* Rh(C2H4)2(acac) adsorbed on Rh(111) precovered with 6.4 CH3 per nm², 1.57 nm² cell, acac: acetylacetonate: rev-vdW-DF2 length of the longest Rh-C bond within the adsorbed species 2.13 Å, largest C-C bond length inside the adsorbate 1.51 Å, Rh-O bond length of the adsorbed species 2.04 Å, C-O bond length of the adsorbed species 1.28 Å